Computed values

(01-15)-oriented Au2Ga2InSn surface (space group R3m) by r2SCAN+rVV10 → surface energy per unit area 0.75 J/m^2
(001)-oriented La2Te3Th surface (space group I4/mmm) by r2SCAN+rVV10 → surface energy per unit area 0.50 J/m^2
(001)-oriented AuPt2Ti surface (space group P4/nmm) by r2SCAN meta-GGA → surface energy per unit area 1.62 J/m^2
(0001)-oriented AcLaTh4 surface (space group P3m1) by r2SCAN+rVV10 → surface energy per unit area 0.76 J/m^2
(110)-oriented Ca2NiPd surface (space group Fm-3m) by r2SCAN+rVV10 → surface energy per unit area 0.95 J/m^2
Yb8Si11 (space group Imm2), (001) surface by r2SCAN+rVV10 → surface energy per unit area 0.94 J/m^2
(0001)-oriented CaCu3La2Si3 surface (space group P-6m2) by r2SCAN meta-GGA → surface energy per unit area 1.13 J/m^2
(100)-oriented HgTe surface (space group F-43m) by DFT (PBE) → surface energy per unit area 0.11 J/m^2